Calculated properties

AM05 run on Bi3SbS6, neutral S vacancy (V_S) (site 3 of 6) in a sheet, pure-element reservoirs, 30-atom supercell finished: defect formation enthalpy ΔH_f = 1.32 eV
LAK run on tetragonal Mo2CuAl5 [P4/mmm, #123], neutral interstitial B (B_i), pure-element reservoirs, 32-atom supercell (remark: doubtful: it includes the strain energy of another functional's geometry) finished: defect formation enthalpy ΔH_f = 1.36 eV
PW91 run on tetragonal LaMn2Ge2 [I4/mmm, #139], neutral La vacancy (V_La), pure-element reservoirs, 25-atom supercell (remark: doubtful: it includes the strain energy of another functional's geometry) finished: defect formation enthalpy ΔH_f = 3.84 eV
PBEsol run on monoclinic Zr6CN5 [P2/m, #10], neutral Zr vacancy (V_Zr) (site 3 of 4), pure-element reservoirs, 24-atom supercell finished: defect formation enthalpy ΔH_f = 4.85 eV
MACE-MPA-0 (machine-learned potential) run on trigonal CdZn5O6 [P3m1, #156], neutral Zn vacancy (V_Zn) (site 2 of 5), pure-element reservoirs, 36-atom supercell finished: defect formation enthalpy ΔH_f = 4.48 eV
PBE run on trigonal VWSi2C4 [P3m1, #156], neutral C vacancy (Vac_C) (next to 3 Si and 1 V), pure-element reservoirs, 32-atom supercell finished: defect formation enthalpy ΔH_f = 1.84 eV
MACE-MPA-0 (machine-learned potential) run on monoclinic strontium dialuminate [C2/c, #15], neutral Sr self-interstitial (Sr_i), pure-element reservoirs, 24-atom supercell finished: defect formation enthalpy ΔH_f = 2.87 eV
PET-MAD-S 1.6 (machine-learned potential) run on rhombohedral WSiC2 [R3m, #160], neutral Si vacancy (V_Si), pure-element reservoirs, 28-atom supercell finished: defect formation enthalpy ΔH_f = 4.13 eV
LDA run on trigonal ordered In0.5Ga0.25Al0.25N [P3m1, #156], neutral Al antisite on the Ga site (Al_Ga), pure-element reservoirs, 32-atom supercell (remark: doubtful: it includes the strain energy of another functional's geometry) finished: defect formation enthalpy ΔH_f = -1.67 eV
PET-OMat-S (machine-learned potential) run on NbSnS3Se [P3m1], neutral Nb interstitial, 24-atom cell, from the pure elements (remark: doubtful: it includes the strain energy of another functional's geometry) finished: defect formation enthalpy ΔH_f = -0.29 eV
PET-OMat-S+D3(BJ) (machine-learned potential) run on ZnSnN2 [R3m], neutral N vacancy (next to 3 Sn and 1 Zn), 28-atom cell, from the pure elements finished: defect formation enthalpy ΔH_f = 1.26 eV
PET-OMAD-S (machine-learned potential) run on monoclinic Pb3ZrTi2O9 [Cm, #8], neutral Zr antisite on the Pb site (Zr_Pb) (5-fold site), pure-element reservoirs, 30-atom supercell finished: defect formation enthalpy ΔH_f = -2.46 eV
PBE+D4 run on demicheleite-(Cl) (bismuth sulfide chloride) [Pnma, #62], neutral Bi self-interstitial (Bi_i), pure-element reservoirs, 24-atom supercell (remark: doubtful: it includes the strain energy of another functional's geometry) finished: defect formation enthalpy ΔH_f = 2.32 eV
PET-OMAD-S (machine-learned potential) run on hexagonal Mo3SnS8 [P-6m2, #187], neutral S vacancy (V_S) (site 1 of 4), pure-element reservoirs, 36-atom supercell (remark: doubtful: it includes the strain energy of another functional's geometry) finished: defect formation enthalpy ΔH_f = 3.19 eV
r²SCAN+D3(BJ) run on monoclinic ordered W0.25Mo0.75S1.25Se0.75 [Cm, #8], neutral Se antisite on the S site (Se_S) (site 4 of 5), pure-element reservoirs, 24-atom supercell (remark: doubtful: it includes the strain energy of another functional's geometry) finished: defect formation enthalpy ΔH_f = 0.58 eV
rVV10 run on orthorhombic NiGaS2Br2 [Pmm2, #25], neutral S self-interstitial (S_i), pure-element reservoirs, 24-atom supercell finished: defect formation enthalpy ΔH_f = 0.73 eV
PBE run on orthorhombic K5RbS6 [Amm2, #38], neutral S vacancy (V_S) (site 1 of 2), pure-element reservoirs, 36-atom supercell finished: defect formation enthalpy ΔH_f = 1.00 eV
PBE run on In2GaAlSb4 [Pmm2], neutral Al-on-In antisite, 32-atom cell, from the pure elements finished: defect formation enthalpy ΔH_f = -0.08 eV
r2SCAN run on trigonal ordered GeSe0.5Te0.5 [P3m1, #156], neutral Ge vacancy (V_Ge) (site 4 of 6), pure-element reservoirs, 36-atom supercell finished: defect formation enthalpy ΔH_f = 0.19 eV
PBE run on orthorhombic ordered RuP0.5Sb0.5 [Pmn21, #31], neutral P vacancy (V_P), pure-element reservoirs, 32-atom supercell finished: defect formation enthalpy ΔH_f = 3.18 eV
r2SCAN run on tetragonal ordered Hf0.8Ti0.2N [I4/mmm, #139], neutral N vacancy (V_N) (next to 6 Hf), pure-element reservoirs, 50-atom supercell (remark: doubtful: it includes the strain energy of another functional's geometry) finished: defect formation enthalpy ΔH_f = 3.42 eV
PBEsol+D3 run on hexagonal NaCdP [P63mc, #186], neutral P self-interstitial (P_i), pure-element reservoirs, 24-atom supercell (remark: doubtful: it includes the strain energy of another functional's geometry) finished: defect formation enthalpy ΔH_f = 0.90 eV
PBEsol run on rhombohedral ordered AlP0.6As0.4 [R3m, #160], neutral P antisite on the As site (P_As) (site 2 of 2), pure-element reservoirs, 30-atom supercell finished: defect formation enthalpy ΔH_f = -0.31 eV
PBEsol run on cubic LiPdGa2 [Fm-3m, #225], neutral Li vacancy (V_Li), pure-element reservoirs, 32-atom supercell finished: defect formation enthalpy ΔH_f = 0.61 eV